Simulation summary

Task: estimate the BEEF-vdW result for Ru2PtCu4Al3 (space group P3m1) (on the lattice of Co2PtCu4Al3).
Answer: density of states within about 0.2 eV of the Fermi level 0.734 states/eV per atom

Q: What does PBEsol give for tetragonal Ti4CoCu3 (space group I4mm) (ε_biax = -0.8% in the (001) plane)?
A: The density of states within about 0.2 eV of the Fermi level is 0.812 states/eV per atom, the energy relative to the unstrained cell is 0.795 meV/atom and the mean in-plane stress, positive in tension is -1.219 GPa.

Task: estimate the r2SCAN result for tetragonal WCu8 (space group I4/mmm) (at the lattice parameters of WNi8).
Answer: density of states within about 0.2 eV of the Fermi level 0.547 states/eV per atom, shear modulus (Hill average) 68.32 GPa, Young's modulus (Hill average) 189.6 GPa, elastic constant C11 418.0 GPa, elastic constant C12 152.6 GPa and elastic constant C13 266.1 GPa

Task: estimate the LAK result for Zr3Ti3GaBi2 (space group P-62m) (+2.4% biaxial strain in the (0001) plane, other dimensions held).
Answer: density of states within about 0.2 eV of the Fermi level 0.288 states/eV per atom

Q: What does optB88-vdW give for CaYPd2As2 (space group P-3m1)?
A: The density of states within about 0.2 eV of the Fermi level is 0.483 states/eV per atom.

Task: estimate the mBEEF result for tetragonal V3Pd2Pt (space group P4/mmm) (+0.8% [110] uniaxial strain).
Answer: density of states within about 0.2 eV of the Fermi level 0.735 states/eV per atom

Q: What does HSE06 give for Sc2OsCu (space group P4/mmm)?
A: The density of states within about 0.2 eV of the Fermi level is 0.415 states/eV per atom, the mean Fermi velocity is 6.144 10⁵ m/s, the shear modulus (Hill average) is 55.99 GPa, the Young's modulus (Hill average) is 143.6 GPa, the elastic constant C11 is 225.4 GPa and the elastic constant C12 is 73.24 GPa.

Task: estimate the r2SCAN result for famatinite-type Cu3SbSe4 (ε_biax = -1.5% in the (110) plane).
Answer: density of states within about 0.2 eV of the Fermi level 0.252 states/eV per atom, energy relative to the unstrained cell 3.449 meV/atom and mean in-plane stress, positive in tension -1.551 GPa